Si(001) slab with an additional 1 N and 3 O (model 389457); DFT-r2SCAN; total energy change from the initial state -5.21 eV